Computed values

## WSeS(11-28) surface (P-6m2)
r²SCAN+rVV10 results
surface energy: 1.52 J/m²